DFT results

PBEsol on HSE06 bands predicts that free holes in anatase titanium dioxide (remark: The power factor isn't converged with the carriers' mesh of wavevectors) has a m*$_{cond}$ ∥ a at T = 300 K of 2.3 m_0 and a conductivity effective mass along the c axis at 300 K of 1.2 m_0.

PBEsol on HSE06 bands with spin–orbit coupling predicts that free holes in wurtzite boron phosphide (P6$_3$mc, no. 186) has a m*$_{cond}$ ∥ a at T = 300 K of 0.41 m_0 and a conductivity effective mass along the c axis at 300 K of 0.57 m_0.